Simulation summary

Ag2HgGeTe2Se2 [C2], holes by HSE06 + spin-orbit coupling → absolute Seebeck coefficient S(T = 300 K) at doping level N = 1e+18 cm⁻³ 391 μV/K, absolute Seebeck coefficient S(T = 300 K) at doping level N = 1e+19 cm⁻³ 216 μV/K, absolute Seebeck coefficient S(T = 300 K) at doping level N = 1e+20 cm⁻³ 101 μV/K, absolute Seebeck coefficient S(T = 300 K) at doping level N = 1e+21 cm⁻³ 53 μV/K
BaGa4O7 [C2/c], holes by HSE06 + spin-orbit coupling → absolute Seebeck coefficient S(T = 300 K) at doping level N = 1e+18 cm⁻³ 687 μV/K, absolute Seebeck coefficient S(T = 300 K) at doping level N = 1e+19 cm⁻³ 488 μV/K, absolute Seebeck coefficient S(T = 300 K) at doping level N = 1e+20 cm⁻³ 288 μV/K, absolute Seebeck coefficient S(T = 300 K) at doping level N = 1e+21 cm⁻³ 73 μV/K
ordered MgTe0.75S0.25 [Pmm2], n-type carriers by r2SCAN + spin-orbit coupling → absolute Seebeck coefficient S(T = 300 K) at doping level N = 1e+18 cm⁻³ -332 μV/K, absolute Seebeck coefficient S(T = 300 K) at doping level N = 1e+19 cm⁻³ -151 μV/K, absolute Seebeck coefficient S(T = 300 K) at doping level N = 1e+20 cm⁻³ -43 μV/K
Cu2MgTiSe4 [I-42m], holes by r2SCAN + spin-orbit coupling (remark: The undoped crystal's own electrons and holes change the coefficient by 10 μV/K or more up to 10¹⁸ per cm³ at 600 K and up to 10¹⁹ at 900 K, and the second set's often at heavier doping and lower temperature too. Those values hang on the gap, and on giving electrons and holes the same relaxation time. r2SCAN usually makes a gap too narrow. HSE06 gives these bands a gap of 1.71 eV) → absolute Seebeck coefficient S(T = 300 K) at doping level N = 1e+18 cm⁻³ 688 μV/K, absolute Seebeck coefficient S(T = 300 K) at doping level N = 1e+19 cm⁻³ 490 μV/K, absolute Seebeck coefficient S(T = 300 K) at doping level N = 1e+20 cm⁻³ 300 μV/K, absolute Seebeck coefficient S(T = 300 K) at doping level N = 1e+21 cm⁻³ 133 μV/K
Hf2ZrNi4Bi2Sb2 [I-42m], holes by r2SCAN + spin-orbit coupling (remark: The undoped crystal's own electrons and holes change the coefficient by 10 μV/K or more up to 10¹⁸ per cm³ at 600 K and up to 10¹⁹ at 900 K, and the second set's often at heavier doping and lower temperature too. Those values, of which some even have their sign reversed, hang on the gap, and on giving electrons and holes the same relaxation time. HSE06 gives these bands a gap of 0.61 eV) → absolute Seebeck coefficient S(T = 300 K) at doping level N = 1e+18 cm⁻³ 534 μV/K, absolute Seebeck coefficient S(T = 300 K) at doping level N = 1e+19 cm⁻³ 336 μV/K, absolute Seebeck coefficient S(T = 300 K) at doping level N = 1e+20 cm⁻³ 142 μV/K, absolute Seebeck coefficient S(T = 300 K) at doping level N = 1e+21 cm⁻³ 50 μV/K
CaZn2As2 [P-3m1], electrons by r2SCAN + spin-orbit coupling (remark: The undoped crystal's own electrons and holes change the coefficient by 10 μV/K or more up to 10¹⁸ per cm³ at 900 K, and the second set's often at heavier doping and lower temperature too. Those values hang on the gap, and on giving electrons and holes the same relaxation time. r2SCAN usually makes a gap too narrow. HSE06 gives these bands a gap of 1.18 eV) → absolute Seebeck coefficient S(T = 300 K) at doping level N = 1e+18 cm⁻³ -391 μV/K, absolute Seebeck coefficient S(T = 300 K) at doping level N = 1e+19 cm⁻³ -209 μV/K, absolute Seebeck coefficient S(T = 300 K) at doping level N = 1e+20 cm⁻³ -104 μV/K, absolute Seebeck coefficient S(T = 300 K) at doping level N = 1e+21 cm⁻³ -34 μV/K
Na3MoO3F3 [R3], electrons by r2SCAN + spin-orbit coupling → absolute Seebeck coefficient S(T = 300 K) at doping level N = 1e+18 cm⁻³ -643 μV/K, absolute Seebeck coefficient S(T = 300 K) at doping level N = 1e+19 cm⁻³ -445 μV/K, absolute Seebeck coefficient S(T = 300 K) at doping level N = 1e+20 cm⁻³ -252 μV/K, absolute Seebeck coefficient S(T = 300 K) at doping level N = 1e+21 cm⁻³ -88 μV/K
As2Te2Se [R-3m], holes by r2SCAN + spin-orbit coupling (remark: The undoped crystal's own electrons and holes change the coefficient by 10 μV/K or more up to 10¹⁸ per cm³ at 600 K and up to 10¹⁹ at 900 K, and the second set's often at heavier doping and lower temperature too. Those values, of which some even have their sign reversed, hang on the gap, and on giving electrons and holes the same relaxation time. r2SCAN usually makes a gap too narrow. HSE06 gives these bands a gap of 0.62 eV) → absolute Seebeck coefficient S(T = 300 K) at doping level N = 1e+18 cm⁻³ 522 μV/K, absolute Seebeck coefficient S(T = 300 K) at doping level N = 1e+19 cm⁻³ 328 μV/K, absolute Seebeck coefficient S(T = 300 K) at doping level N = 1e+20 cm⁻³ 157 μV/K, absolute Seebeck coefficient S(T = 300 K) at doping level N = 1e+21 cm⁻³ 58 μV/K
scandium(III) sulfide [C2/c], n-type carriers by HSE06 + spin-orbit coupling → absolute Seebeck coefficient S(T = 300 K) at doping level N = 1e+18 cm⁻³ -433 μV/K, absolute Seebeck coefficient S(T = 300 K) at doping level N = 1e+19 cm⁻³ -244 μV/K, absolute Seebeck coefficient S(T = 300 K) at doping level N = 1e+20 cm⁻³ -124 μV/K, absolute Seebeck coefficient S(T = 300 K) at doping level N = 1e+21 cm⁻³ -39 μV/K
NaI·2H2O [P-1], holes by r2SCAN + spin-orbit coupling → absolute Seebeck coefficient S(T = 300 K) at doping level N = 1e+18 cm⁻³ 731 μV/K, absolute Seebeck coefficient S(T = 300 K) at doping level N = 1e+19 cm⁻³ 533 μV/K, absolute Seebeck coefficient S(T = 300 K) at doping level N = 1e+20 cm⁻³ 336 μV/K, absolute Seebeck coefficient S(T = 300 K) at doping level N = 1e+21 cm⁻³ 146 μV/K
Mg2SnSiAs4 [I-4], n-type carriers by HSE06 + spin-orbit coupling → absolute Seebeck coefficient S(T = 300 K) at doping level N = 1e+18 cm⁻³ -277 μV/K, absolute Seebeck coefficient S(T = 300 K) at doping level N = 1e+19 cm⁻³ -138 μV/K, absolute Seebeck coefficient S(T = 300 K) at doping level N = 1e+20 cm⁻³ -105 μV/K, absolute Seebeck coefficient S(T = 300 K) at doping level N = 1e+21 cm⁻³ -47 μV/K
1T-hafnium disulfide [P-3m1], holes by HSE06 + spin-orbit coupling → absolute Seebeck coefficient S(T = 300 K) at doping level N = 1e+18 cm⁻³ 576 μV/K, absolute Seebeck coefficient S(T = 300 K) at doping level N = 1e+19 cm⁻³ 378 μV/K, absolute Seebeck coefficient S(T = 300 K) at doping level N = 1e+20 cm⁻³ 183 μV/K, absolute Seebeck coefficient S(T = 300 K) at doping level N = 1e+21 cm⁻³ 47 μV/K
BiMgVO5 [P21/c], n-type carriers by r2SCAN + spin-orbit coupling (remark: The electrons are so heavy that they may hop rather than move in bands, which the calculation assumes) → absolute Seebeck coefficient S(T = 300 K) at doping level N = 1e+18 cm⁻³ -724 μV/K, absolute Seebeck coefficient S(T = 300 K) at doping level N = 1e+19 cm⁻³ -525 μV/K, absolute Seebeck coefficient S(T = 300 K) at doping level N = 1e+20 cm⁻³ -328 μV/K, absolute Seebeck coefficient S(T = 300 K) at doping level N = 1e+21 cm⁻³ -134 μV/K
MgCdTeSe [R3m], holes by r2SCAN + spin-orbit coupling → absolute Seebeck coefficient S(T = 300 K) at doping level N = 1e+18 cm⁻³ 437 μV/K, absolute Seebeck coefficient S(T = 300 K) at doping level N = 1e+19 cm⁻³ 247 μV/K, absolute Seebeck coefficient S(T = 300 K) at doping level N = 1e+20 cm⁻³ 90 μV/K, absolute Seebeck coefficient S(T = 300 K) at doping level N = 1e+21 cm⁻³ 23 μV/K
ScAuSi [P-6m2], holes by HSE06 + spin-orbit coupling → absolute Seebeck coefficient S(T = 300 K) at doping level N = 1e+18 cm⁻³ -3 μV/K, absolute Seebeck coefficient S(T = 300 K) at doping level N = 1e+19 cm⁻³ -2 μV/K, absolute Seebeck coefficient S(T = 300 K) at doping level N = 1e+20 cm⁻³ 1 μV/K, absolute Seebeck coefficient S(T = 300 K) at doping level N = 1e+21 cm⁻³ 7 μV/K
Ti2CS [P63/mmc], holes by r2SCAN + spin-orbit coupling (remark: The undoped crystal's own electrons and holes change the coefficient by 10 μV/K or more up to 10²¹ per cm³ at 300 K, up to 10²¹ at 600 K and up to 10²¹ at 900 K, and the second set's often at heavier doping and lower temperature too. Those values, of which some even have their sign reversed, hang on the overlap, and on giving electrons and holes the same relaxation time. r2SCAN can close a real gap) → absolute Seebeck coefficient S(T = 300 K) at doping level N = 1e+18 cm⁻³ -23 μV/K, absolute Seebeck coefficient S(T = 300 K) at doping level N = 1e+19 cm⁻³ -23 μV/K, absolute Seebeck coefficient S(T = 300 K) at doping level N = 1e+20 cm⁻³ -22 μV/K, absolute Seebeck coefficient S(T = 300 K) at doping level N = 1e+21 cm⁻³ -6 μV/K
Y3PO3 [C2/m], holes by r2SCAN + spin-orbit coupling → absolute Seebeck coefficient S(T = 300 K) at doping level N = 1e+18 cm⁻³ 561 μV/K, absolute Seebeck coefficient S(T = 300 K) at doping level N = 1e+19 cm⁻³ 363 μV/K, absolute Seebeck coefficient S(T = 300 K) at doping level N = 1e+20 cm⁻³ 174 μV/K, absolute Seebeck coefficient S(T = 300 K) at doping level N = 1e+21 cm⁻³ 50 μV/K
Sr2InTaO6 [C2/m], n-type carriers by r2SCAN + spin-orbit coupling → absolute Seebeck coefficient S(T = 300 K) at doping level N = 1e+18 cm⁻³ -442 μV/K, absolute Seebeck coefficient S(T = 300 K) at doping level N = 1e+19 cm⁻³ -249 μV/K, absolute Seebeck coefficient S(T = 300 K) at doping level N = 1e+20 cm⁻³ -91 μV/K, absolute Seebeck coefficient S(T = 300 K) at doping level N = 1e+21 cm⁻³ -60 μV/K
tetragonal ZrOS [P4/nmm], electrons by r2SCAN + spin-orbit coupling → absolute Seebeck coefficient S(T = 300 K) at doping level N = 1e+18 cm⁻³ -395 μV/K, absolute Seebeck coefficient S(T = 300 K) at doping level N = 1e+19 cm⁻³ -205 μV/K, absolute Seebeck coefficient S(T = 300 K) at doping level N = 1e+20 cm⁻³ -64 μV/K
barium cadmium pyrophosphate [P-1], n-type carriers by HSE06 + spin-orbit coupling → absolute Seebeck coefficient S(T = 300 K) at doping level N = 1e+18 cm⁻³ -419 μV/K, absolute Seebeck coefficient S(T = 300 K) at doping level N = 1e+19 cm⁻³ -227 μV/K, absolute Seebeck coefficient S(T = 300 K) at doping level N = 1e+20 cm⁻³ -77 μV/K
LiLa2NbO6 [P21/c], n-type carriers by HSE06 + spin-orbit coupling → absolute Seebeck coefficient S(T = 300 K) at doping level N = 1e+18 cm⁻³ -653 μV/K, absolute Seebeck coefficient S(T = 300 K) at doping level N = 1e+19 cm⁻³ -455 μV/K, absolute Seebeck coefficient S(T = 300 K) at doping level N = 1e+20 cm⁻³ -263 μV/K, absolute Seebeck coefficient S(T = 300 K) at doping level N = 1e+21 cm⁻³ -102 μV/K
BaSe2S [P-421m], n-type carriers by HSE06 + spin-orbit coupling → absolute Seebeck coefficient S(T = 300 K) at doping level N = 1e+18 cm⁻³ -460 μV/K, absolute Seebeck coefficient S(T = 300 K) at doping level N = 1e+19 cm⁻³ -266 μV/K, absolute Seebeck coefficient S(T = 300 K) at doping level N = 1e+20 cm⁻³ -103 μV/K, absolute Seebeck coefficient S(T = 300 K) at doping level N = 1e+21 cm⁻³ -38 μV/K
Ba2SnTe2S2 [P21/m], n-type carriers by r2SCAN + spin-orbit coupling (remark: The undoped crystal's own electrons and holes change the coefficient by 10 μV/K or more up to 10¹⁸ per cm³ at 900 K, and the second set's often at heavier doping and lower temperature too. Those values hang on the gap, and on giving electrons and holes the same relaxation time. r2SCAN usually makes a gap too narrow. HSE06 gives these bands a gap of 1.30 eV) → absolute Seebeck coefficient S(T = 300 K) at doping level N = 1e+18 cm⁻³ -422 μV/K, absolute Seebeck coefficient S(T = 300 K) at doping level N = 1e+19 cm⁻³ -231 μV/K, absolute Seebeck coefficient S(T = 300 K) at doping level N = 1e+20 cm⁻³ -83 μV/K, absolute Seebeck coefficient S(T = 300 K) at doping level N = 1e+21 cm⁻³ -34 μV/K
Ba2SrMoO6 [C2/m], n-type carriers by r2SCAN + spin-orbit coupling → absolute Seebeck coefficient S(T = 300 K) at doping level N = 1e+18 cm⁻³ -560 μV/K, absolute Seebeck coefficient S(T = 300 K) at doping level N = 1e+19 cm⁻³ -366 μV/K, absolute Seebeck coefficient S(T = 300 K) at doping level N = 1e+20 cm⁻³ -194 μV/K, absolute Seebeck coefficient S(T = 300 K) at doping level N = 1e+21 cm⁻³ -69 μV/K